Cu2O (Pn-3m) was studied in r²SCAN, where its lowest zone-center optical phonon frequency (negative if imaginary) equals 72.14 cm-1.